Calculated properties

1. N vacancy near the interface of SiO2 on Si3N4 (model 2), interface 2, depth 1.2 Å into a-Si3N4, 3 silicon neighbors: HISS (remark: one site in one model; shallow levels aren't counted; the defect moves or rebonds away from this site) stable charge with the Fermi level at the VBM of amorphous Si3N4 1 e, stable charge with the Fermi level at the CBM of amorphous Si3N4 -1 e